DFT results

With DFT (PBEsol), we obtain for the (001) surface of W2MoSi6 (C222) (13.2 Å film) a surface energy σ of 2.3 J/m².
Calculations on the perovskite strontium tin oxide (1 0 0) surface (Pnma) (5.8 Å film) with DFT (PBEsol) (remark: doubtful: it includes the strain energy of another functional's geometry) yield a surface energy σ of 1.1 J/m².
In the lab, Co (Fm-3m) shows a mean surface energy of 2.282 J/m² (high temperature, near melting point). With DFT (PBE), we obtain for the fcc cobalt metal (1 1 1) surface (10.2 Å film) a surface energy σ of 2.1 J/m².
Calculations on the (11-20) surface of In2NP (P3m1) (3.8 Å film) with DFT (PBEsol) yield a surface energy σ of 0.5 J/m².